{"compound": "RuCo2Si6", "space_group": "P-3m1", "method": "optB88-vdW", "remark": "doubtful: it includes the strain energy of another functional's geometry", "E_f [eV per atom]": -0.3}
{"compound": "HfTi3VN5", "space_group": "Cm", "method": "MACE-MPA-0 (machine-learned potential)", "E_f [eV per atom]": -1.6}
{"compound": "ordered PdGe₀.₅Si₀.₅", "space_group": "P2₁/m", "method": "MS2", "remark": "doubtful: it includes the strain energy of another functional's geometry", "E_f [eV per atom]": -0.5}
{"compound": "Sn₂CdPb₃S₆", "space_group": "Cmmm", "method": "MS2", "remark": "doubtful: it includes the strain energy of another functional's geometry", "E_f [eV per atom]": -0.5}
{"compound": "Ga₂Cu₂S₃Se", "space_group": "C2", "system": "C2-ordered, unlike-pair fraction 42%", "method": "PET-OMat-S+D3(BJ) (machine-learned potential)", "E_f [eV per atom]": -0.6}
{"compound": "ordered Ga₀.₅Al₀.₅N", "space_group": "P3m1", "method": "SevenNet-l3i5+D3(BJ) (machine-learned potential)", "E_f [eV per atom]": -1.1}
{"compound": "GaCuS₂", "space_group": "R3̄m", "method": "r²SCAN", "E_f [eV per atom]": -0.4}
{"compound": "Cu5NiSn2", "space_group": "Amm2", "method": "DFT-LDA", "E_f [eV per atom]": 0.0}